{"compound": "Lu2Sc2S3O4", "space_group": "Amm2", "method": "HSE06", "mean interatomic distance between scandium and its 4 nearest neighbouring atoms [angstrom]": 2.100}
{"compound": "CsScTe2", "space_group": "C2/c", "method": "r2SCAN", "mean interatomic distance between scandium and its 4 nearest neighbouring atoms [angstrom]": 2.785}
{"compound": "Lu3ScHf2C4", "space_group": "C2", "method": "r2SCAN", "mean interatomic distance between scandium and its 4 nearest neighbouring atoms [angstrom]": 2.352, "mean interatomic distance between lutetium and its 4 nearest neighbouring atoms [angstrom]": 2.414}